First-principles data

1. orthorhombic Hf2TiCN2 (space group Imm2, no. 44), neutral interstitial B atom, 30-site supercell, all Δμ = 0 relative to the elemental phases: r²SCAN (remark: doubtful: it includes the strain energy of another functional's geometry) defect formation enthalpy ΔHf 4.11 eV
2. hexagonal NbWS2Se2 (space group P-6m2, no. 187), neutral missing Nb atom, 24-site supercell, all Δμ = 0 relative to the elemental phases: PET-MAD-S 1.6 (machine-learned potential) (remark: doubtful: it includes the strain energy of another functional's geometry) defect formation enthalpy ΔHf 4.50 eV
3. WMo3S4Se4 (space group Pm), neutral Mo-on-Se antisite (site 2 of 4), 24-atom cell, from the pure elements: rev-vdW-DF2 defect formation enthalpy ΔHf 4.82 eV
4. Zn2HgSeTe2 (space group P3m1), neutral Zn-on-Hg antisite, 24-atom cell, from the pure elements: PET-MAD-S 1.6 (machine-learned potential) defect formation enthalpy ΔHf -1.09 eV
5. monoclinic ordered W0.5Mo0.5Te2 (space group Pm, no. 6), neutral missing W atom (site 1 of 2), 24-site supercell, all Δμ = 0 relative to the elemental phases: PET-OMAD-S (machine-learned potential) (remark: doubtful: it includes the strain energy of another functional's geometry) defect formation enthalpy ΔHf 1.46 eV
6. monoclinic In3Al2P3As2 (space group Cm, no. 8), neutral missing In atom (site 1 of 3), 30-site supercell, all Δμ = 0 relative to the elemental phases: GGA-PBEsol (remark: doubtful) defect formation enthalpy ΔHf 3.64 eV
7. trigonal Sn3Se2Te (space group P-3m1, no. 164), neutral missing Se atom, 24-site supercell, all Δμ = 0 relative to the elemental phases: PET-OMat-S (machine-learned potential) defect formation enthalpy ΔHf 1.95 eV
8. TaWMoP3 (space group P3m1), neutral Mo-on-W antisite, 24-atom cell, from the pure elements: DFT-LDA defect formation enthalpy ΔHf -0.47 eV
9. hexagonal tantalum diboride, neutral interstitial O atom, boron-rich, 24 atoms/cell: r²SCAN (remark: doubtful) defect formation enthalpy ΔHf 2.40 eV
10. trigonal TiHfNbC3 (space group P3m1, no. 156), neutral interstitial C, 24-site supercell, all Δμ = 0 relative to the elemental phases: GGA-PBE (remark: doubtful: it includes the strain energy of another functional's geometry) defect formation enthalpy ΔHf 4.78 eV
11. tetragonal SrCu2Sb2 (space group P4/nmm, no. 129), neutral interstitial Sr, 30-site supercell, all Δμ = 0 relative to the elemental phases: GGA-PBEsol defect formation enthalpy ΔHf 2.99 eV
12. diamond cubic silicon, neutral interstitial Si, 54-site supercell, all Δμ = 0 relative to the elemental phases: RPBE (remark: doubtful: it includes the strain energy of another functional's geometry) defect formation enthalpy ΔHf 3.87 eV